Within DFT (PBEsol), V4GaIn3O16 (#5) is found to have a hole effective mass (harmonic mean over directions) of 1.176 m₀.
RbKTiCl6 (I-4) was studied in HLE16 (remark: doubtful), where its hole effective mass (harmonic mean over directions) equals 2.314 m₀.
Pb4CdSSe4 (#87) was studied in DFT (PBEsol), where its hole effective mass (harmonic mean over directions) equals 0.239 m₀.
Within r2SCAN meta-GGA, ordered PbSe0.8Te0.2 (#87) is found to have a hole effective mass (harmonic mean over directions) of 0.140 m₀, a G_Hill of 27.28 GPa, a polycrystalline Young's modulus (Hill) of 69.04 GPa, a C11 of 110.7 GPa and a C12 of 26.20 GPa.